Computed values

Calculations on ZrPdGa2 (Cmcm, No. 63) with r2SCAN meta-GGA yield a plasma energy of 4.05 eV, a root mean square (RMS) electron velocity on the Fermi surface of 4.63 ×10⁵ m/s, a figure of merit ρ_0λ of 17.8 ×10⁻¹⁶ Ω m², a lowest plasma frequency ω_p of 3.26 eV, a largest principal value of ω_p of 4.53 eV and an electrical resistivity times electron mean free path (ρ·λ) for transport along the best axis of 14.0 ×10⁻¹⁶ Ω m².